DFT results

crystal, symmetry, case, functional, remark, result
wurtzite AlN, P63mc, "C on N's site next to Ca on Al's site, in its lowest form at each charge", HSE06 hybrid DFT, the pair may not be bound; not checked against measurements, "lowest of the three principal elastic dipole components, charge -2, Fermi level pinned to the VBM (positive = lattice dilation) 2.4 eV; middle eigenvalue of the elastic dipole tensor, charge state -2, EF at the valence band maximum (positive for lattice expansion) 34.9 eV; highest elastic dipole principal value for the defect with charge -2, Fermi level at the top of the valence band (expansion positive) 34.9 eV"
baddeleyite (ZrO2), -, "carbon–germanium complex (C_O–Ge_Zr), minimum-energy configuration at every charge state", r2SCAN meta-GGA, not checked against measurements, "lowest of the three principal elastic dipole components, charge +2, Fermi level pinned to the VBM (positive = lattice dilation) -5.2 eV; middle eigenvalue of the elastic dipole tensor, charge state +2, EF at the valence band maximum (positive for lattice expansion) 13.6 eV; highest elastic dipole principal value for the defect with charge +2, Fermi level at the top of the valence band (expansion positive) 16.4 eV"
diamond (C), -, "magnesium–sulfur complex (Mg_C–S_C), minimum-energy configuration at every charge state", HSE06 hybrid DFT, -, lowest principal elastic dipole moment at charge 0 (positive sign: defect expands the lattice) 23.8 eV; middle principal value of the elastic dipole tensor Pij at q = 0 (positive = expands the crystal) 58.6 eV; largest principal value of the elastic dipole tensor in charge state 0 (positive for lattice expansion) 58.6 eV
cubic Y2O3, Ia-3, "Co on Y's site, in its lowest form at each charge", HSE06 hybrid DFT, the supercell may bias an open shell's anisotropy; not checked against measurements, "lowest of the three principal elastic dipole components, charge -1, Fermi level pinned to the VBM (positive = lattice dilation) -6.4 eV; middle eigenvalue of the elastic dipole tensor, charge state -1, EF at the valence band maximum (positive for lattice expansion) -6.4 eV; highest elastic dipole principal value for the defect with charge -1, Fermi level at the top of the valence band (expansion positive) -2.5 eV"
α-GaN, -, "boron–zinc complex (B_Ga–Zn_Ga), minimum-energy configuration at every charge state", r2SCAN meta-GGA, not checked against measurements, "lowest of the three principal elastic dipole components, charge -1, Fermi level pinned to the VBM (positive = lattice dilation) -16.3 eV; middle eigenvalue of the elastic dipole tensor, charge state -1, EF at the valence band maximum (positive for lattice expansion) -14.2 eV; highest elastic dipole principal value for the defect with charge -1, Fermi level at the top of the valence band (expansion positive) -12.4 eV"
wurtzite ZnO, P63mc, "nitrogen–zinc complex (N_O–Zn_i), minimum-energy configuration at every charge state", DD-r²SCAN, not checked against measurements, "lowest of the three principal elastic dipole components, charge +2, Fermi level pinned to the VBM (positive = lattice dilation) 13.3 eV; middle eigenvalue of the elastic dipole tensor, charge state +2, EF at the valence band maximum (positive for lattice expansion) 16.8 eV; highest elastic dipole principal value for the defect with charge +2, Fermi level at the top of the valence band (expansion positive) 18.5 eV"
α-Al2O3, R-3c, "chlorine–yttrium complex (Cl_O–Y_Al), minimum-energy configuration at every charge state", r2SCAN meta-GGA, not checked against measurements, "lowest of the three principal elastic dipole components, charge +1, Fermi level pinned to the VBM (positive = lattice dilation) 27.4 eV; middle eigenvalue of the elastic dipole tensor, charge state +1, EF at the valence band maximum (positive for lattice expansion) 39.7 eV; highest elastic dipole principal value for the defect with charge +1, Fermi level at the top of the valence band (expansion positive) 44.7 eV"
c-Si, -, "platinum–antimony complex (Pt_Si–Sb_Si), minimum-energy configuration at every charge state", r2SCAN meta-GGA, the spin is unsure, lowest principal elastic dipole moment at charge 0 (positive sign: defect expands the lattice) -1.1 eV; middle principal value of the elastic dipole tensor Pij at q = 0 (positive = expands the crystal) 6.1 eV; largest principal value of the elastic dipole tensor in charge state 0 (positive for lattice expansion) 14.7 eV